Crystal, System, Theory, Remark, Result
reaction Ti(NH3)CpCl2* → Ti(NH3)CpCl* + Cl* on N/Ti-terminated TiN(100), -, rev-vdW-DF2, -, "length of the breaking Ti-Cl bond in the transition state 3.19 angstrom; rigid-slab imaginary frequency at the first-order saddle point, given as a positive number 93 cm^-1; net Bader charge of the adsorbate at the transition state -0.33 e; zero-point vibrational energy correction to the forward reaction barrier -0.02 eV"
"Ti(CH3)Cl3* + SiCl3* → Ti(CH3)Cl2* + SiCl4* on Si/Ti-terminated C54-phase TiSi2(131), indexed in the a < b < c setting", -, rev-vdW-DF2, the saddle has no imaginary mode on a rigid slab, length of the breaking Ti-Cl bond in the transition state 3.81 angstrom; Cl···Si distance in the TS geometry (bond making) 2.40 angstrom; net Bader charge of the adsorbate at the transition state -1.08 e; zero-point vibrational energy correction to the forward reaction barrier -0.05 eV
reaction TiCpCl3* → TiCpCl2* + Cl* on Al-terminated γ-TiAl(110) precovered with 3.7 CH3CH(CH2)CH3 per nm², surface cell area 1.37 nm², rev-vdW-DF2, "the barrier may be too high, as the path starts above the reactants' lowest state; the surface itself rearranges; the layer rearranges into a higher form than its reference, and a lower one may exist; may include a further rebuilding of the surface", "length of the breaking Ti-Cl bond in the transition state 3.21 angstrom; rigid-slab imaginary frequency at the first-order saddle point, given as a positive number 59 cm^-1; net Bader charge of the adsorbate at the transition state -0.78 e; zero-point vibrational energy correction to the forward reaction barrier -0.04 eV"
reaction TiCpCl3* → TiCpCl2* + Cl* on Al-terminated Al3Ti(110) precovered with 7.1 CH3 per nm², surface cell area 1.4 nm², rev-vdW-DF2, the layer has a lower arrangement that the search missed; the saddle has no imaginary mode on a rigid slab; the program warned about an electronic state; the search may have missed a lower arrangement of the layer; the layer is metastable, length of the breaking Ti-Cl bond in the transition state 3.55 angstrom; zero-point vibrational energy correction to the forward reaction barrier -0.03 eV